Computed values

Formula & Symmetry & Case & Functional & Remark & Result \\
\hline
Y3Ag2Al7 & R-3m & - & r²SCAN & - & ħω_p,a 3.8 eV; plasma frequency ω$_{p}$ along c 3.4 eV \\
BaCaGa$_{4}$O$_{8}$ (barium calcium gallium oxide) & No. 44 & - & r²SCAN & - & highest longitudinal-optic (LO) polar mode frequency 807 cm^-1 \\
Bi2Se3 & P21/m & holes & r2SCAN + SOC & The undoped crystal's own electrons and holes change the coefficient by 10 μV/K or more up to 10¹⁹ per cm³ at 600 K and up to 10²⁰ at 900 K, and the second set's often at heavier doping and lower temperature too. Those values, of which some even have their sign reversed, hang on the gap, and on giving electrons and holes the same relaxation time. r2SCAN usually makes a gap too narrow. HSE06 gives these bands a gap of 0.62 eV & peak τ-scaled power factor σS²/τ at room temperature 14 ×10¹⁰ W/(m K² s); peak τ-scaled power factor σS²/τ at 600 K 28 ×10¹⁰ W/(m K² s); peak τ-scaled power factor σS²/τ at 900 K 40 ×10¹⁰ W/(m K² s) \\
Cs$_{3}$PtH$_{5}$ (cesium platinum hydride) & No. 127 & mobile electrons & HSE06 + SOC & - & S at carrier concentration 1e+18 cm⁻³ and T = 300 K -547 μV K⁻¹; S at carrier concentration 1e+19 cm⁻³ and T = 300 K -350 μV K⁻¹; S at carrier concentration 1e+20 cm⁻³ and T = 300 K -163 μV K⁻¹; S at carrier concentration 1e+21 cm⁻³ and T = 300 K -43 μV K⁻¹ \\
ordered Hg$_{0.25}$Zn$_{0.75}$S & No. 215 & mobile electrons & r2SCAN + SOC & - & peak τ-scaled power factor σS²/τ at room temperature 1.6 ×10¹⁰ W/(m K² s); peak τ-scaled power factor σS²/τ at 600 K 4.4 ×10¹⁰ W/(m K² s); peak τ-scaled power factor σS²/τ at 900 K 7.9 ×10¹⁰ W/(m K² s) \\
Sr$_{3}$Al$_{2}$SnO$_{9}$ (strontium aluminum tin oxide) & No. 164 & - & r²SCAN & may be too low, without LO-TO splitting & largest phonon frequency in the Brillouin zone 785 cm^-1 \\
Hf$_{3}$Ge (hafnium germanide) & No. 86 & T = 600 K & r²SCAN & - & cubic force at classical thermal amplitudes (% of harmonic) 19; four-phonon percentage of the total scattering rate of heat-carrying phonons 14; Wigner coherence term as a percentage of total κ$_{L}$ 20 \\
tetragonal AgO & - & - & r²SCAN & - & highest longitudinal-optic (LO) polar mode frequency 571 cm^-1 \\
TlCrF$_{4}$ (thallium chromium fluoride) & No. 15 & - & r2SCAN+U & - & cell volume per atom 14.6 Å³/atom \\
Ga(IO3)3 & P63 & holes & r2SCAN + SOC & The holes are so heavy that they may hop rather than move in bands, which the calculation assumes & peak τ-scaled power factor σS²/τ at room temperature 7.8 ×10¹⁰ W/(m K² s); peak τ-scaled power factor σS²/τ at 600 K 10 ×10¹⁰ W/(m K² s); peak τ-scaled power factor σS²/τ at 900 K 11 ×10¹⁰ W/(m K² s) \\
LaMo$_{2}$O$_{7}$F & No. 13 & - & r²SCAN & - & highest longitudinal-optic (LO) polar mode frequency 1001 cm^-1 \\
Ag$_{2}$SnSe$_{3}$ (silver tin selenide) & No. 44 & - & r2SCAN + SOC & The undoped crystal's own electrons and holes change the coefficient by 10 μV/K or more up to 10²⁰ per cm³ at 300 K, up to 10²⁰ at 600 K and up to 10²⁰ at 900 K, and the second set's often at heavier doping and lower temperature too. Those values, of which some even have their sign reversed, hang on the overlap, and on giving electrons and holes the same relaxation time. r2SCAN can close a real gap & conductivity-to-relaxation-time ratio (undoped, c direction, 300 K) 1.8 ×10¹⁸ per Ω m s; conductivity-to-relaxation-time ratio (undoped, c direction, 600 K) 3.9 ×10¹⁸ per Ω m s; conductivity-to-relaxation-time ratio (undoped, c direction, 900 K) 6.3 ×10¹⁸ per Ω m s \\
Zn$_{3}$CoAl$_{8}$O$_{16}$ (zinc cobalt aluminum oxide) & No. 115 & T = 600 K & r2SCAN+U & - & cubic force at classical thermal amplitudes (% of harmonic) 18; four-phonon percentage of the total scattering rate of heat-carrying phonons 6; Wigner coherence term as a percentage of total κ$_{L}$ 9 \\
CsCeCuS3 & Cmcm & - & r2SCAN + SOC & The undoped crystal's own electrons and holes change the coefficient by 10 μV/K or more up to 10¹⁸ per cm³ at 600 K and up to 10¹⁹ at 900 K, and the second set's often at heavier doping and lower temperature too. Those values hang on the gap, and on giving electrons and holes the same relaxation time. r2SCAN usually makes a gap too narrow. HSE06 gives these bands a gap of 1.69 eV & ratio of electrical conductivity to relaxation time at 600 K without doping 0.0099 ×10¹⁸ per Ω m s; ratio of electrical conductivity to relaxation time at 900 K without doping 0.15 ×10¹⁸ per Ω m s \\
MgNi$_{2}$O$_{3}$ (magnesium nickel oxide) & No. 71 & T = 600 K & r2SCAN+U & - & 50% quantile of the κ$_{L}$-weighted phonon frequency distribution for a 100 nm grain size 136 cm^-1; 90% quantile of the κ$_{L}$-weighted phonon frequency distribution for a 100 nm grain size 342 cm^-1 \\
Sr$_{6}$Mn$_{5}$O$_{15}$ (strontium manganese oxide) & No. 155 & - & r2SCAN+U and HSE06 & - & ε$_{∞}$ 4.29; ionic permittivity 12.4; RI 2.07; birefringence magnitude 0.324; reflectance R (hν < E$_{g}$) 0.122; electronic polarizability α$_{e}$ 41.8 Å³ per formula unit \\
La3AgSiS7 & P63 & - & r²SCAN & - & √⟨u_c²⟩ of S at 298 K 0.092 angstrom; root-mean-square displacement of sulfur perpendicular to the c axis at 298 K 0.093 angstrom \\
RuAsO$_{4}$ & No. 109 & - & r²SCAN & - & mean Ru on-site force constant 549 N/m; mean As on-site force constant 353 N/m; mean O on-site force constant 241 N/m \\
K$_{4}$CdAs$_{2}$ (potassium cadmium arsenide) & No. 166 & hole-type charge carriers & HSE06 + SOC & - & peak τ-scaled power factor σS²/τ at room temperature 16 ×10¹⁰ W/(m K² s); peak τ-scaled power factor σS²/τ at 600 K 17 ×10¹⁰ W/(m K² s); peak τ-scaled power factor σS²/τ at 900 K 17 ×10¹⁰ W/(m K² s) \\
K$_{3}$Co$_{2}$F$_{7}$ (potassium cobalt fluoride) & No. 5 & - & r2SCAN+U & - & phonon free energy at 50 K 39 meV atom⁻¹; phonon free energy at 100 K 37 meV atom⁻¹; phonon free energy at 200 K 21 meV atom⁻¹; phonon free energy at 298 K -4 meV atom⁻¹; phonon free energy at 600 K -124 meV atom⁻¹; phonon free energy at 1000 K -341 meV atom⁻¹ \\
chalcopyrite ZnSiSb$_{2}$ & - & T = 300 K & r2SCAN+rVV10 & - & lattice thermal conductivity 21 W/mK; lattice thermal conductivity κ$_{l}$ in the absence of isotopic disorder 22 W/mK; lattice thermal conductivity κ$_{L}$ for 100 nm grains 6.8 W/mK; lattice heat diffusivity 15 mm²/s; constant-volume heat capacity 1.41 MJ/(m³ K); heat-capacity-weighted mean anharmonic linewidth relative to frequency (%) 0.55 \\
ordered Ba$_{0.2}$Sr$_{0.8}$Te & No. 139 & hole-type charge carriers & r2SCAN + SOC & - & S at carrier concentration 1e+18 cm⁻³ and T = 300 K 469 μV K⁻¹; S at carrier concentration 1e+19 cm⁻³ and T = 300 K 275 μV K⁻¹; S at carrier concentration 1e+20 cm⁻³ and T = 300 K 108 μV K⁻¹; S at carrier concentration 1e+21 cm⁻³ and T = 300 K 26 μV K⁻¹ \\
orthorhombic ZnGeN$_{2}$ & No. 33 & - & r²SCAN & - & static dielectric constant κ 10.0 \\
MgZrO$_{3}$ (magnesium zirconium oxide) & No. 161 & T = 300 K & r²SCAN & - & 50% quantile of the κ$_{L}$-weighted phonon frequency distribution for a 100 nm grain size 106 cm^-1; 90% quantile of the κ$_{L}$-weighted phonon frequency distribution for a 100 nm grain size 307 cm^-1 \\